Calculated properties

O-site N near the a-HfO2/a-InGaZn4O7 interface, 2.9 Å into the amorphous InGaZn4O7 from interface 2, at a site bonded to 1 Ga + 3 Zn by HSE (remark: one site in one model; its depth differs with its charge; this method missed its lab check) => isotropic HFCC (14N) of the atom with the largest spin population, charge state +2 33.7 MHz
MgO (Fm-3m), Na on Mg's site next to a vacancy of Mg, charge 0, spin 3/2, about Cs symmetry, nucleus: O with 6 Mg at 2.09 to 2.16 Å, 2.77 Å from the atom with the most spin by HSE => smallest-magnitude principal value of the ¹⁷O hyperfine tensor 0.91 MHz, intermediate-magnitude principal value of the ¹⁷O hyperfine tensor 0.93 MHz, largest-magnitude principal value of the ¹⁷O hyperfine tensor -12.2 MHz, core contribution to the ¹⁷O Fermi contact term 3.62 MHz
4H-SiC (P63mc), As on Si's site next to interstitial N, 4H polytype, charge +1, C1 symmetry, local vibrational mode: the 2nd highest of 4 by RPBE at r2SCAN's lattice => wave number within the harmonic approximation 995 1/cm
hydroxylated α-Al2O3(0001) surface with 15.3 bridging OH groups per nm², C atom (bonded to 3 H and N; one of 6 alike) of intact adsorbed In(NMe2)3, coverage 0.73 per nm² by r2SCAN+rVV10 => distance from C to its nearest bonded H neighbour 1.09 Å, largest bond length d(C–H) 1.10 Å, C–N bond length 1.45 Å, height z (z = 0 at the top heavy atom of the adsorbate-free surface) 3.0 Å
rhombohedral LaAlO3, defect pair of a H interstitial defect and a H interstitial defect, charge +2, Ci symmetry, atom: the other of the defect's two H, with 1 O and 2 La as neighbours by r²SCAN => H...O separation to the closest acceptor toward which the O-H bond is directed 1.83 Å, R(O···O) to the nearest acceptor faced by the O–H group 2.59 Å, O-H···O angle to the nearest acceptor that the O-H bond points toward 132 degrees
GeSe2 in non-crystalline form, one Kr atom, at one cell's lowest site, centred 3.64 Å from the nearest atom of the undisturbed glass, closest contact Kr to Se 3.75 Å by r2SCAN+rVV10 (remark: not checked against measurements; a learned potential made the glass) => solution energy (relative to the free gas, negative if bound) -0.27 eV, ZPE correction to E_sol 0.01 eV
the reactant complex of the gas-phase protolysis TaH2Cp2F + HF → TaHCp2F2 + H2, singlet by PW6B95-D3(BJ)//ωB97X-D3(BJ) (remark: not checked against measurements) => ΔH(298 K) relative to separated reactants -52.4 kJ mol⁻¹
La2Si2O7 in non-crystalline form, reaction La-O + NH3 → La-NH2 + H-O of one molecule with one La-O bond, at one 2.43 Å bond picked as typical, with the attacked La bonded to 8 O, and the leaving O to 1 Si and 2 La at angles of 108° and 157° to the bond by r2SCAN+rVV10 (remark: not checked against measurements; a learned potential made the glass; other bonds change too; the search is unsure in glasses with a metal; includes a lasting rearrangement of the glass) => energy of the pre-reaction complex relative to the gas-phase molecule and the bare glass 0.84 eV
monoclinic ZrO2, S replacing O, charge 0, at a 3-fold site of O, C1 symmetry, atom: the defect's S, with 4 Zr and 7 O as neighbours by r²SCAN => largest wavenumber from the one-atom partial Hessian (rest of the lattice frozen) 485 1/cm, single-atom vibrational frequency along the axis of intermediate stiffness with all other atoms frozen 307 1/cm, Einstein wavenumber along the softest principal axis (all other atoms fixed) 238 1/cm
a-In–Ga–Zn–O with cation ratio In:Ga:Zn = 1:4:1, O atom (bonded to 3 Ga; 2.43 Å from the defect) at an O vacancy holding one H (charge -1; as H on metal; the missing O was bonded to 3 Ga; nearest metals Ga at 1.6 Å, Ga at 1.7 Å, Ga at 2.1 Å, Ga at 3.4 Å and Ga at 3.5 Å) by HSE06 on r2SCAN geometries (remark: such values missed their lab check; a learned potential made the glass; metals trap two of the electrons, and in HSE06 such forms are almost never as stable as charge +1) => ¹⁷O QCC (C_Q) 6.09 MHz
reaction of the HF2⁻ anion with GeH2F–SiH3 (model compound for SiGe) that cleaves the Ge–Si linkage in water, 3 further explicit waters, etchant at 1 mol/L, an alternative to the lowest path found, direct path with no adduct by r2SCAN-D4/SMD//B3LYP-D4 (remark: this method missed its lab check; ωB97M-V's barriers for Ge and SiGe are far above those from measured etch rates) => Gibbs free energy barrier at 25 °C (largest rise from the reactants or any preceding minimum) 142.4 kJ mol⁻¹
interstitial fluorine just below the rhodium (100) surface, the most weakly bound atom of an adsorbed layer of 10.4 F atoms/nm² (6 per cell), with the others left on the surface, most stable site 2.15 to 4.3 Å deep by BEEF-vdW on rescaled rev-vdW-DF2 geometries (remark: the same calculation in rev-vdW-DF2 missed its lab check on pure metals) => energy difference ΔE with respect to F at the surface adsorption site 4.39 eV
InAs (F-43m), in compression along [110], other stresses relaxed by RPBE (remark: not checked against measurements; in r2SCAN an instability sets in before the peak) => ideal strength in compression (first peak of true stress vs. strain) 12.5 GPa, nominal compressive strain at the stress maximum 17 %
In-Ga-O in the amorphous phase (In:Ga at. ratio 2:1), O atom (bonded to 3 In and 1 Ga; to 3 In without the defect; 2.63 Å from the defect) at interstitial H (charge -1; as H on metal; nearest metals In at 1.8 Å, In at 2.0 Å, Ga at 2.7 Å, In at 3.5 Å and In at 3.6 Å) by LAK on r2SCAN geometries (remark: such values missed their lab check; a learned potential made the glass; usually not the lowest form at this charge; includes a lasting rearrangement of the glass) => ¹⁷O QCC (C_Q) 2.53 MHz
a-In–Ga–Zn–O with cation ratio In:Ga:Zn = 1:1:2, Zn atom (bonded to 5 O; to 4 O without the defect; 2.41 Å from the defect) at interstitial H (charge +1; as a hydroxyl; nearest metals Zn at 2.4 Å, Zn at 2.4 Å, Zn at 2.5 Å, In at 2.7 Å and Zn at 2.8 Å) by r²SCAN (remark: such values missed their lab check; a learned potential made the glass; includes a lasting rearrangement of the glass) => ⁶⁷Zn quadrupole coupling constant (C_Q) -8.8 MHz, EFG asymmetry parameter η 0.75
Cu (Fm-3m), solute Zn on the (111) surface, unreconstructed, with the A step (close-packed, with a square microfacet), on the vicinal (557) surface with terraces 12.4 Å wide, one Zn per 7.6 Å of step, with Zn in place of a step-edge Cu atom by GGA-PBEsol => height h above the ideal (unrelaxed) step edge -0.06 Å, in-plane offset Δx from the unrelaxed step edge in the step-down direction -0.08 Å, d_min(Zn-Cu) 2.50 Å
HfSe2-supported SnSSe layer (S-Sn-Se upward) in AbC BaC registry, sites lettered from the bottom, anions in capitals, strained to a common lattice by HSE06 on r2SCAN+rVV10 geometries (remark: not checked against measurements) => calculated band gap 0.93 eV
HfO2 (Pca21), W on Hf's site, net spin 2 μB at charge 0 and 3 μB at charge -1 by HSE (remark: such energies were too low in their lab check) => vertical photoionization energy for electron emission from charge state -1 2.68 eV, photon energy of vertical emission on hole capture at charge -1, if radiative 3.40 eV
scandium and tungsten co-doped tetragonal-phase HfO2 (P42/nmc), at 12.5% and 6.25% of cation sites, respectively, stress-free, one quasi-random Hf26Sc4W2O64 cell by r2SCAN+rVV10 (remark: the tetragonal cell is distorted, and is tetragonal only on average) => effective CN of O 3.3, average first-shell bond length of O 2.111 Å
product complex of the gas-phase protolysis Rh(Me-amd)(CO)2 + N2H4 → Rh(NH2NH)(CO)2 + HMe-amd, singlet; HMe-amd: N,N'-dimethylacetamidine, Me-amd: N,N'-dimethylacetamidinate by ωB97X-D3(BJ) => length of the Rh–N bond that is cleaved in the reaction 2.14 Å, Mayer bond order for the rhodium–nitrogen bond that undergoes cleavage in the reaction 0.31, length of the H–N bond that is cleaved in the reaction 1.73 Å, Mayer bond order for the hydrogen–nitrogen bond that undergoes cleavage in the reaction 0.17, rhodium–nitrogen distance for the bond that the reaction forms 2.04 Å, Rh-N MBO (bond formed on reaction) 0.63
C substituting for O, with H added, near the a-Al2O3/a-In3GaZn2O8 interface, 2.3 Å into the amorphous In3GaZn2O8 from interface 1 by HISS (remark: one site in one model; includes a wider rearrangement of the stack; an unsure charge correction; the passivant doesn't stay bonded at the defect; its depth differs with its charge; not checked against measurements) => ΔE_pass relative to H2 molecules, EF at mid-gap of a-In3GaZn2O8 (negative = exothermic) -1.95 eV
bare Ru(0001), band of the antisymmetric deformation of CH3 bonded to Al (2 modes per cell) at the reacting site after the step AlMe2(OiPr) → AlMe(OiPr)* + Me*, 1.0 nm² cell by r2SCAN+rVV10 (remark: not checked against measurements; the product may have lower forms) => absolute IR intensity A per cell (E-field perpendicular to the surface) 0.0 km/mol
zb-AlN:Mg,Ge with Mg on 4.17% and Ge on 4.17% of cation sites, stress-free, one quasi-random Al44Mg2Ge2N48 cell by HSE06 on r2SCAN+rVV10 geometries (remark: not checked against measurements) => highest occupied level relative to that of the wurtzite phase, aligned at the anions 0.56 eV, conduction band edge position relative to the wurtzite conduction band edge, aligned at the anions -0.99 eV
a-In–Ga–Zn–O with cation ratio In:Ga:Zn = 3:1:2, O atom (bonded to 2 In and 1 Ga; 2.62 Å from the defect) at an O vacancy holding two H (charge 0; as two H on metals; the missing O was bonded to 4 In; nearest metals In at 2.1 Å, In at 2.2 Å, In at 2.5 Å, In at 2.5 Å and Ga at 3.6 Å) by r²SCAN (remark: not checked against measurements; a learned potential made the glass; with the core hole its sign may differ) => ΔEB(O 1s, initial state) with respect to the pristine-film O average 0.47 eV, initial-state O 1s core-level shift (CLS) from the same atom's binding energy in the pristine structure 0.42 eV
clean (111) surface of nickel, surface Ni atom (bonded to H and 9 Ni, and to S of the adsorbate; 0.1 Å above the adsorbate-free surface's top heavy atom) beside reacted EtSH (split into C2H5S (on Ni) and H (on Ni)), coverage 1.20 per nm² by r2SCAN on r2SCAN+rVV10 geometries (remark: other products may be lower) => Ni Bader charge (ground state) 0.13 e, Bader atomic charge q(Ni) in the core-hole final state, hole charge counted 0.29 e, ground-state spin moment localized on Ni 0.45 Bohr magnetons, Ni local magnetic moment (spin part, with core hole) -0.01 Bohr magnetons
Ga-Zn-O in the amorphous phase (Ga:Zn at. ratio 1:5), O atom (bonded to 4 Zn; 3.89 Å from the defect) at interstitial H (charge -1; as a hydroxyl; nearest metals Zn at 2.4 Å, Zn at 2.5 Å, Zn at 2.5 Å, Zn at 2.8 Å and Zn at 3.1 Å) by r²SCAN (remark: not checked against measurements; a learned potential made the glass; it may ionize in a larger cell; metals trap two of the electrons, and in HSE06 such forms are almost never as stable as charge +1; without the cell's charged background, about 0.2 eV higher per unit of positive charge; with the core hole its sign may differ) => ΔEB(O 1s, initial state) with respect to the pristine-film O average -0.51 eV, initial-state O 1s core-level shift (CLS) from the same atom's binding energy in the pristine structure -0.07 eV
(Ga, Y)-codoped w-AlN with Ga on 8.33% and Y on 8.33% of cation sites, stress-free, one quasi-random Al40Ga4Y4N48 cell, uniform polarization reversal through the layered hexagonal structure by HSE06 on r2SCAN+rVV10 geometries (remark: not checked against measurements) => ferroelectric switching energy barrier 242.9 meV per formula unit
a Ge vacancy near the interface of GeO2 on Ge(001), 3.5 Å into the Ge from interface 1, at a site bonded to 4 Ge by TASK (remark: one site in one model; one charge is only metastable; the same calculation in HSE06 missed its lab check) => thermodynamic transition level ε(-3/-4) relative to the Ge valence band maximum 1.01 eV
ordered In0.5Al0.5P (P-4m2), Ru interstitial defect by G0W0 from r2SCAN + r2SCAN relaxation energies (remark: a lower state may be missing; less sure for a partly filled d or f shell; not converged with the cell's size; not checked against measurements) => (2+/1+) thermodynamic transition level above the valence band edge 0.71 eV
aqueous cleavage of the Si-O bond of Si(CH3)(OH)2-OSiH3 (a cluster model of a low-k organosilicate) by water (helped by acetic acid), 3 further explicit waters, etchant at 1 mol/L, associative path by LC-ωPBE-D3(BJ)/SMD//B3LYP-D4 (remark: this method missed its lab check; in ωB97M-V/SMD it lies below a neighboring minimum, so is no barrier from that side) => first transition-state free energy referenced to the reactants at infinite separation (silicon–oxygen bond formation, 25 °C) 71.2 kJ mol⁻¹
C-type Sc2O3, Au interstitial defect by G0W0 from r2SCAN + r2SCAN relaxation energies (remark: a lower state may be missing; spin-orbit coupling matters here, and is left out; less sure for a partly filled d or f shell; the host's gap may be too narrow; not converged with the cell's size; not checked against measurements) => (2+/1+) thermodynamic transition level above the valence band edge 1.58 eV, (1+/1−) thermodynamic transition level above the valence band edge 4.14 eV
(B, Gd)-codoped w-AlN with B on 4.17% and Gd on 4.17% of cation sites, stress-free, one quasi-random Al44B2Gd2N48 cell, uniform polarization reversal through the layered hexagonal structure by r²SCAN => Ps = ΔP/2 along the c axis 134.0 μC cm⁻²